{"compound": "PuEuBa2O6", "space_group": "P21/c", "method": "r²SCAN", "density of states effective mass for electrons [m_0]": 14, "effective density of states in the conduction band at 300 K [cm^-3]": 1.3e+21, "energy offset of the next same-spin conduction band [eV]": 0.00, "mh [m_0]": 11, "hole DOS effective mass [m_0]": 7.6, "effective DOS Nv (T = 300 K) [cm^-3]": 5.2e+20}
{"compound": "SrFeTe2O6", "space_group": "C2/c", "method": "r2SCAN+U", "density of states effective mass for electrons [m_0]": 7.6, "effective density of states in the conduction band at 300 K [cm^-3]": 5.2e+20, "energy offset of the next same-spin conduction band [eV]": 0.01, "mh [m_0]": 38, "hole DOS effective mass [m_0]": 16, "effective DOS Nv (T = 300 K) [cm^-3]": 1.6e+21}
{"compound": "SrBaSeF2", "space_group": "P4mm", "method": "r2SCAN+rVV10", "density of states effective mass for electrons [m_0]": 0.48, "effective density of states in the conduction band at 300 K [cm^-3]": 8.4e+18, "energy separation to the next conduction band [eV]": 0.92, "mh [m_0]": 1.3, "hole DOS effective mass [m_0]": 4.4, "effective DOS Nv (T = 300 K) [cm^-3]": 2.3e+20}
{"compound": "Cs3At2Br", "space_group": "P-3m1", "method": "r2SCAN+rVV10", "density of states effective mass for electrons [m_0]": 0.32, "effective density of states in the conduction band at 300 K [cm^-3]": 4.6e+18, "energy separation to the next conduction band [eV]": 1.22, "mh [m_0]": 3.9, "hole DOS effective mass [m_0]": 5.4, "effective DOS Nv (T = 300 K) [cm^-3]": 3.1e+20}
{"compound": "CoCuBrCl3", "space_group": "P1", "method": "r2SCAN+U+rVV10", "density of states effective mass for electrons [m_0]": 3.1, "effective density of states in the conduction band at 300 K [cm^-3]": 1.4e+20, "energy offset of the next same-spin conduction band [eV]": 2.09, "opposite-spin CB edge relative to the overall CB minimum [eV]": 3.83, "mh [m_0]": 3.2, "hole DOS effective mass [m_0]": 3.0}
{"compound": "SrCs2P4O12", "space_group": "I-4", "method": "r²SCAN", "density of states effective mass for electrons [m_0]": 0.53, "effective density of states in the conduction band at 300 K [cm^-3]": 9.7e+18, "energy separation to the next conduction band [eV]": 1.59, "mh [m_0]": 27, "hole DOS effective mass [m_0]": 24, "effective DOS Nv (T = 300 K) [cm^-3]": 3e+21}
{"compound": "PrNaS2", "space_group": "R-3m", "method": "r²SCAN", "density of states effective mass for electrons [m_0]": 1.3, "effective density of states in the conduction band at 300 K [cm^-3]": 3.9e+19, "energy separation to the next conduction band [eV]": 2.54, "mh [m_0]": 1.5, "hole DOS effective mass [m_0]": 4.1, "effective DOS Nv (T = 300 K) [cm^-3]": 2.1e+20}
{"compound": "CaMgTi2O6", "space_group": "C2/c", "method": "r²SCAN", "density of states effective mass for electrons [m_0]": 11, "effective density of states in the conduction band at 300 K [cm^-3]": 8.7e+20, "energy separation to the next conduction band [eV]": 0.23, "mh [m_0]": 4.1, "hole DOS effective mass [m_0]": 6.8, "effective DOS Nv (T = 300 K) [cm^-3]": 4.5e+20}